α-Al2O3 (R-3c), C on Al's site next to C on Al's site, charge +2, atom: Al with 6 O at 1.79 to 2.26 Å, 3.1 Å from the defect; PBEsol ΔSCF on r²SCAN geometries (remark: such values missed their lab check, which had only other elements); change in aluminum 2p binding energy from its perfect-crystal value 0.79 eV
2H-aluminium nitride, H in an interstitial position paired with H in an interstitial position, charge 0, atom: Al with 1 H at 1.85 Å and 4 N at 1.88 to 1.93 Å, 1.8 Å from the defect; r²SCAN ΔSCF (remark: such values missed their lab check, which had only other elements); change in aluminum 2p binding energy from its perfect-crystal value 0.19 eV; initial-state component of the aluminum 2p XPS chemical shift, referenced to the defect-free host 0.24 eV; final-state contribution to the Al 2p core-level shift relative to the perfect crystal -0.05 eV